DFT results

NbSi4C3Ge2 in #156 was studied in GFN1-xTB (tight binding), where its cell volume per atom equals 14.6 Å³ per atom.
Within MACE-MPA-0 (machine-learned potential), the silver lithium tantalum oxide AgLiTa2O6 in #146 is found to have a lowest zone-center optical phonon frequency (negative if imaginary) of 62.80 cm^-1.
Fe3Ge in Pm-3m was studied in DFT (PBEsol), where its cell parameter a equals 3.584 Å, its crystal density equals 8.663 g/cm³ and its mean NN distance equals 2.534 Å. Experiment gives it a = 3.66 Å (cubic L1_2 (ε1)).
Within DFT (PBEsol), intermetallic Fe3Pt2Ni3 in #99 is found to have a cell volume per atom of 12.1 Å³ per atom.
the silver scandium aluminum oxide Ag2ScAlO4 in #164 was studied in DFT (PBE) (remark: doubtful), where its hole effective mass (harmonic mean over directions) equals 0.808 m_0.
AsSb3Se2Te4 in #160 was studied in DFT-LDA (remark: doubtful: the gap is so narrow that the bands may be crossed or inverted), where its calculated energy band gap equals 0.08 eV.
HgZn3Se2Te2 in #156 ((0001) biaxial strain, ε = -1.5%) was studied in HSE06+D3(BJ), where its calculated energy band gap equals 0.32 eV.
ordered ZnTe0.75S0.25 in #8 was studied in DFT (PBEsol), where its hole effective mass (harmonic mean over directions) equals 0.229 m_0.